DFT results

Q: What does HSE06 give for a (010) slab of Cd$_3$Hg$_2$Se$_2$Te$_3$ (Cm) (9.0 Å film)?
A: The nearest-neighbor distance averaged over all atoms is 2.683 Å, the distance between the top and bottom atomic planes of the slab is 7.448 Å and the minimum atomic pair distance r$_{min}$ is 2.606 Å.